With r²SCAN on HSE06 geometries, we obtain for a manganese-for-titanium substitution in antiferrodistortive strontium titanate (charge 0, spin 3/2, about C1 symmetry, nucleus: Ti with 6 O at 1.87 to 2.04 Å, 3.87 Å from the atom with the most spin, mean of 3 alike) (remark: not checked against measurements; some of the distortion may be the host's own; its structure isn't quite that of the measured centre) a quadrupole coupling constant eQV_zz/h for titanium-47 of 11.0 MHz.

With r2SCAN, we obtain for an O atom (bonded to 2 In and 1 Zn; 3.92 Å from the defect) at interstitial H (charge +1; as a hydroxyl; nearest metals Zn at 2.4 Å, Zn at 2.4 Å, In at 2.5 Å, In at 2.6 Å and Ga at 2.7 Å) in amorphous phase of In-Ga-Zn-O with 2:1:2 cation stoichiometry (remark: not checked against measurements; a learned potential made the glass; without the cell's charged background, about 0.2 eV higher per unit of positive charge; with the core hole its sign may differ) an O 1s binding energy shift in the initial-state approximation, relative to the O mean in the pristine film of -0.52 eV and an initial-state O 1s core-level shift (CLS) from the same atom's binding energy in the pristine structure of 0.20 eV.

Calculations on the gas-phase silylation Ru(C2H5)Cp(CO)2 + SiH2Cl2 → Ru(SiHCl2)Cp(CO)2 + C2H6 with transition-state theory with Eckart tunneling on PW6B95-D3(BJ)//ωB97X-D3(BJ) (remark: not checked against measurements; part of the path wasn't followed, so the barrier may be higher; a lower saddle may exist) yield a log10 of the high-pressure-limit rate constant (cm³ molecule⁻¹ s⁻¹) at 100 °C of -37.9, a log10 of the high-pressure-limit rate constant (cm³ molecule⁻¹ s⁻¹) at 200 °C of -33.2, a log10 of the high-pressure-limit rate constant (cm³ molecule⁻¹ s⁻¹) at 300 °C of -30.1 and a log10 of the high-pressure-limit rate constant (cm³ molecule⁻¹ s⁻¹) at 400 °C of -27.9.

With CCSD(T)//ωB97X-D3(BJ), we obtain for the gas-phase dissociative electron attachment e⁻ + Ni(CO)2(CNMe) → Ni(CO)(CNMe)⁻ + CO (CNMe: methyl isocyanide) (remark: not checked against measurements; some of this molecule's thresholds have a large triples correction; spin-contaminated) a thermodynamic threshold (T = 0 K) of 1.22 eV.

Calculations on the reaction in water with H2O2 and Si(OH)3(OAs(OH)2) as reactants and Si(OH)3(OOH) and As(OH)3 as products (1 mol dm⁻³ in pure water, undissociated forms, no explicit solvent) with r²SCAN-D4/SMD//B3LYP-D4 (remark: checked against only a few measurements) yield a free energy of reaction ΔGr (T = 25 °C) of 12.2 kJ mol⁻¹.

Calculations on interstitial H near the Al2O3/GaAs(001) interface, the GaAs being As-terminated (7.3 Å into the GaAs from interface 2, the lower As-terminated (001) face of GaAs against Al2O3, bonded to 1 As + 1 Ga at charge +1, bonded to 1 Ga at charge -1, Fermi level at the VBM of GaAs, against H2 molecules) with r2SCAN (remark: one site in one model; its depth differs with its charge; not checked against measurements) yield a defect formation energy in charge state -1 of 2.17 eV.

Calculations on the etch step (*O)3SiF + HCl(g) + NH3(g) → (*O)2SiClF + *OH + NH3(g) (HCl breaking the Si-O back bond, with NH3 as the proton's relay) on amorphous SiO2 with a surface OH concentration of 4.1 × 10¹⁴ cm⁻² (cleavage of the 1.63 Å bond of the Si initially coordinated by F at 1.58 Å and O at 1.60, 1.61 and 1.63 Å, cell area 1.45 nm²) with rev-vdW-DF2//r²SCAN+rVV10 (remark: r2SCAN+rVV10 missed its lab check on barriers; a higher saddle may lie on the way; one patch of a glass that a learned potential made; one site of one small amorphous model; the reference surface relaxed to a lower form; the saddle covers only a later part of the step; the surface is metastable, as it has a lower form) yield a ΔE‡ measured from the separated reactants of -0.27 eV.

With LAK on r²SCAN geometries, we obtain for a Zn atom (bonded to 3 O and 1 H; to 4 O without the defect; 1.68 Å from the defect) at interstitial H (charge -1; as H on metal; nearest metals Zn at 1.6 Å, Zn at 1.7 Å, Zn at 2.9 Å, Zn at 3.1 Å and Ga at 3.2 Å) in amorphous Ga-Zn-O with Ga:Zn = 1:2 (remark: such values missed their lab check; a learned potential made the glass; usually not the lowest form at this charge) an electric quadrupole interaction constant C_Q(⁶⁷Zn) of -14.8 MHz.